First-principles data

Sr2NiP2O8 (P2_1/c)
functional: r2SCAN+U
shear modulus: 33.9 GPa
Young's modulus: 88.7 GPa
Poisson ratio: 0.31
density: 4.04 g/cm³
hydrostatic bulk modulus: 74.5 GPa
universal anisotropy index: 0.55